Calculated properties

Formula  Space group  System  Theory  Remark  Result
ordered Ga0.875Al0.125As  F-43m  boron at the arsenic position (B_As), ordered alloy, 16e site, 4 Ga neighbours at a mean 2.46 Å  HSE06  this charge state isn't settled  distance from the B atom to its nearest neighbour, Ga (charge 0) 2.08 Å; displacement of the B atom from the lattice site (charge 0) 0.08 Å; distance from the B atom to its nearest neighbour, Ga (charge -2) 2.09 Å; displacement of the B atom from the lattice site (charge -2) 0.03 Å
one V atom on free-standing monolayer GaSe with one Se vacancy in the upper face  -  -  rev-vdW-DF2 on r²SCAN+rVV10 geometries  not checked against measurements; assumes that the spin changes freely; leaving the opening costs more  barrier to pass through the sheet from its deepest site 2.55 eV
a 6-layer stack of WS2 in AbA CaC AbA BcB CaC AbA stacking  -  sites lettered from the bottom, anions in capitals  r²SCAN+rVV10  -  spacing between the facing atomic planes of layers 1 and 2 (from the bottom) 3.132 Å; spacing between the facing atomic planes of layers 2 and 3 (from the bottom) 3.121 Å; spacing between the facing atomic planes of layers 3 and 4 (from the bottom) 3.118 Å; spacing between the facing atomic planes of layers 4 and 5 (from the bottom) 3.120 Å; spacing between the facing atomic planes of layers 5 and 6 (from the bottom) 3.132 Å
ordered Hf0.5Zr0.5O2  Pc  carbon at the oxygen position adjacent to magnesium at the hafnium position (C_O–Mg_Hf), polar orthorhombic phase, Hf and Zr in alternate (001) planes, charge +1, spin 1/2, on the O site with 2 Hf and 1 Zr at a mean 2.11 Å, about C1 symmetry, nucleus: Hf with 6 O at 2.10 to 2.27 Å and 1 C at 2.26 Å, 2.26 Å from the atom with the most spin  HSE06  this charge is never the stable one  net spin on the atom (in its Voronoi cell) 0.054 electrons; net p spin on the atom (in its PAW sphere) 0.001 electrons; net d spin on the atom (in its PAW sphere) 0.051 electrons
hydroxyl-covered α-Al2O3(0001) surface bearing 15.3 bridging OH groups nm⁻²  -  reaction O-H* + CoCp(CO)2 → O-Co(CO)2* + CpH (first ligand exchange), 1.37 nm² surface cell  rev-vdW-DF2//r²SCAN+rVV10  not checked against measurements  adsorption energy before reaction (negative if bound) -0.70 eV; reaction energy (from the separated reactants to the adsorbed products, before desorption) 1.70 eV
clean Si(001)-2×1  -  neutral C atom on Si's site, 2.36 nm² cell  r²SCAN+rVV10  this method missed its lab check  segregation energy from the ninth atomic layer to the second atomic layer (negative if favourable) -0.29 eV
self-standing CeO2(111) film of 6 cationic layers derived from the bulk Fm-3m fluorite structure  -  1×2 cell, bare, 1 Hf_Ce per 102 Å² cell, dopants in the second cation layer  one-shot HSE06 on r²SCAN+rVV10 orbitals and geometries  not checked against measurements  solution energy (taking up monoclinic HfO2 and giving off fluorite CeO2) 0.761 eV per Hf
Ga dangling bond back-bonded to three N atoms near the SiO2/GaN(1-100) interface  -  0.7 Å into the GaN from interface 2, total charge +1, reaction: Ga-H + H on an anion → bare Ga + H2  r2SCAN  one path at one site in one model; the reactants have a lower arrangement; not checked against measurements  forward barrier 0.03 eV; reaction energy (final less initial state) -0.26 eV
ZrO2  P4_2/nmc  tetragonal cell, [110] tension, otherwise stress-free  RPBE  past the first instability in r2SCAN  true tensile stress (at 5% tensile strain) 16.8 GPa; true tensile stress (at 7.5% tensile strain) 24.4 GPa; true tensile stress (at 10% tensile strain) 31.3 GPa; true tensile stress (at 12.5% tensile strain) 37.6 GPa; true tensile stress (at 15% tensile strain) 43.4 GPa; true tensile stress (at 17.5% tensile strain) 48.6 GPa
Ge  -  bismuth at a substitutional site (Bi_Ge), lowest-energy structure taken separately for each charge  HSE06  -  change in formation energy at a hydrostatic volume change of -1.5% (charge +1, Fermi level at the valence band top) 117 meV; change in formation energy at a hydrostatic volume change of +1.5% (charge +1, Fermi level at the valence band top) -113 meV; change in formation energy at -2% biaxial strain in the (001) plane (charge +1, Fermi level at the valence band top) 303 meV; change in formation energy at +2% biaxial strain in the (001) plane (charge +1, Fermi level at the valence band top) -19 meV; change in formation energy at -1% strain under uniaxial stress along [110] (charge +1, Fermi level at the valence band top) 117 meV; change in formation energy at +1% strain under uniaxial stress along [110] (charge +1, Fermi level at the valence band top) -5 meV
layered hexagonal (held flat) AlN with In on 12.5% of the cation sites and La on 12.5% of the cation sites  -  stress-free, one quasi-random Al36In6La6N48 cell  LDA  not checked against measurements  lattice constant a 3.430 Å; lattice constant c 4.494 Å
thermal ALD of MoSi2 on Mo/Si-terminated tetragonal MoSi2(110) from MoCl4, then SiH4  -  doses: 10 Pa for 2 s then 100 Pa for 10 s, with 5 s purges  a mean-field microkinetic model on rev-vdW-DF2 (worse than guessing on published processes)  this model missed its lab check; no growth of MoSi2; that may be false, as this functional puts deposition too far uphill  net Mo growth per cycle (100 °C) 0.00 atoms/nm²; net Si growth per cycle (100 °C) 0.00 atoms/nm²
gaseous SeH(OSiMe3)  -  name: hydrido(trimethylsiloxo)selenium  ωB97M-V//ωB97X-D3(BJ)  -  change in the cation's energy on relaxing from the neutral's geometry -0.61 eV
second transition state (TS2) on the pathway in which HF2⁻ attacks MoO2(OH)-OMoO2OH (a cluster representing MoO3) in water and breaks its Mo–O bond  -  6 further explicit waters, etchant at 1 mol/L, a path on which the metal first binds the new group; at this point: Mo-F forms and H transfer  ωB97M-V/SMD//B3LYP-D4  -  Mo-O Wiberg bond order (bond to the leaving group) 0.77; intrinsic atomic orbital charge on the central Mo 1.95 e; intrinsic atomic orbital charge on the leaving O -0.82 e
a-InGaO (In:Ga = 1:5)  -  Ga atom (neighbours O at 1.90, 1.93, 1.94 and 1.99 Å; H at 1.67 Å; nearest metal Ga at 2.94 Å; 1.67 Å from the defect) at an O vacancy holding two H (charge 0; as two H on metals; the missing O was bonded to 3 Ga; nearest metals Ga at 2.0 Å, Ga at 2.1 Å, Ga at 2.5 Å, Ga at 3.4 Å and In at 3.5 Å)  HSE06 on r²SCAN geometries  such values missed their lab check; a learned potential made the glass  quadrupole coupling C_Q of ⁷¹Ga 15.4 MHz; field-gradient asymmetry η 0.30
In-Ga-Zn oxide (amorphous, 2:1:1 metal atomic ratio)  -  Zn atom (bonded to 4 O; 2.15 Å from the defect) at an O vacancy with one H 3.1 Å away (charge -1; as H on metal; the missing O was bonded to 1 Ga and 2 Zn; the metals nearest to the vacant site are Zn at 1.6 Å, Ga at 1.6 Å, Zn at 2.2 Å, Zn at 2.6 Å and In at 3.3 Å)  HSE06 on r²SCAN geometries  such values missed their lab check; a learned potential made the glass; the structure isn't a minimum in HSE06; it may ionize in a larger cell; metals trap two of the electrons, and in HSE06 such forms are almost never as stable as charge +1  quadrupole coupling C_Q of ⁶⁷Zn -29.0 MHz